MACE-MPA-0+D3(BJ) (machine-learned potential) predicts that tetragonal Hf<sub>3</sub>TiSe<sub>8</sub> (P-4m2, tetragonal) has a formation enthalpy of -0.98 eV per atom. r2SCAN predicts that SnS2 (Fd-3m) (remark: doubtful: it includes the strain energy of another functional's geometry) has a formation enthalpy of -0.49 eV per atom. In experiments on SnS2 (P-3m1), the formation enthalpy is -167 kJ/mol (298 K). SevenNet-l3i5 (machine-learned potential) predicts that trigonal Ba<sub>2</sub>SrNb<sub>3</sub>O<sub>9</sub> (P-3m1, trigonal) has a formation enthalpy of -2.76 eV per atom. LDA gives tetragonal BaHfZn<sub>2</sub> (P4/mmm, tetragonal) (remark: doubtful: it includes the strain energy of another functional's geometry) a formation enthalpy of -0.06 eV per atom. PBE+U predicts that tetragonal Sr<sub>2</sub>Eu<sub>2</sub>Pd<sub>7</sub>Sn<sub>9</sub> (P-4m2, tetragonal) has a formation enthalpy of -0.66 eV per atom. LDA predicts that Mo2GeSi3 (Aem2) has a formation enthalpy of -0.48 eV per atom. PBE gives hexagonal BaZrS<sub>3</sub> (P6<sub>3</sub>/mmc, hexagonal) a formation enthalpy of -1.77 eV per atom. PBEsol predicts that CuAuZn2Ge2 (R3m) has a formation enthalpy of -0.03 eV per atom. PBEsol gives CsPbClI2 (Pmmm) a formation enthalpy of -1.28 eV per atom. vdW-DF-C09 predicts that CuPt-type InAlP<sub>2</sub> (remark: doubtful: it includes the strain energy of another functional's geometry) has a formation enthalpy of -0.35 eV per atom. rev-vdW-DF2 gives a sheet of Bi<sub>4</sub>SeS<sub>5</sub> (remark: doubtful: it includes the strain energy of another functional's geometry) a formation enthalpy of -0.34 eV per atom. PBEsol gives rhombohedral CuSbTe<sub>2</sub> (R3m, rhombohedral) a formation enthalpy of 0.13 eV per atom. rev-vdW-DF2 gives tetragonal SnSiTe (P4/nmm, tetragonal) a formation enthalpy of 0.21 eV per atom. PBE predicts that Ti3V3Al2C4 (P3m1) has a formation enthalpy of -0.68 eV per atom. PET-MAD-S 1.6 (machine-learned potential) gives tetragonal Hf<sub>4</sub>TaN<sub>5</sub> (I4/mmm, tetragonal) a formation enthalpy of -1.73 eV per atom. PBEsol predicts that ZrNF (F-43m) has a formation enthalpy of -2.42 eV per atom. PBE gives V2TaNbO8 (Imm2) a formation enthalpy of -2.58 eV per atom. LDA gives trigonal HfSi<sub>3</sub>C<sub>2</sub>Ge<sub>2</sub> (P3m1, trigonal) (remark: doubtful: it includes the strain energy of another functional's geometry) a formation enthalpy of 0.09 eV per atom. MACE-MPA-0 (machine-learned potential) predicts that hexagonal LiZn<sub>7</sub> (P-6m2, hexagonal) has a formation enthalpy of -0.04 eV per atom. r2SCAN gives Au3Ag2 (P-3m1) (remark: doubtful: it includes the strain energy of another functional's geometry) a formation enthalpy of 0.09 eV per atom. r²SCAN+D3(BJ) gives monoclinic TaNb<sub>2</sub>VO<sub>10</sub> (Pm, monoclinic) a formation enthalpy of -2.81 eV per atom. PBE gives hexagonal TaWSe<sub>2</sub>Te<sub>2</sub> (P-6m2, hexagonal) (remark: doubtful: it includes the strain energy of another functional's geometry) a formation enthalpy of -0.44 eV per atom. PBE gives HfTaGe2Si2 (C2) a formation enthalpy of -0.38 eV per atom. PBE gives rhombohedral PtNi<sub>3</sub>Si<sub>4</sub> (R3, rhombohedral) (remark: doubtful: it includes the strain energy of another functional's geometry) a formation enthalpy of -0.34 eV per atom.